Computed values

We ran GGA-PBEsol on SnS₂ (tin disulfide) (space group Fdd2) and found that its a-axis length is 8.106 Å, its lattice parameter b is 8.109 Å, its lattice constant c is 10.04 Å, its volumetric mass density is 3.678 g/cm^3, its avg. NN distance rNN is 2.411 Å and its average distance from S to its 2 nearest neighbors is 2.411 Å. When SnS2 (P-3m1) is measured, the density is 4.5 g/cm³ (288 to 298 K).
We ran rev-vdW-DF2 on CoSb₂Te₄ (space group R3̄m) and found that its a-axis length is 4.064 Å, its lattice constant c is 40.35 Å, its volumetric mass density is 7.017 g/cm^3, its avg. NN distance rNN is 2.840 Å and its average interlayer spacing is 13.45 Å.
We ran GGA-PBEsol on TaNbN2 (space group P-3m1) and found that its a-axis length is 2.952 Å and its lattice constant c is 11.07 Å.
When Zr_Al (4-fold site) in theta-alumina (1-in-12 replacement) is calculated with GGA-PBE, the a-axis length is 11.93 Å, the lattice parameter b is 2.948 Å, the lattice constant c is 5.870 Å, the average of the 4 shortest interatomic distances from the doping site is 2.052 Å and the relative change in volume per atom is 3.283 %.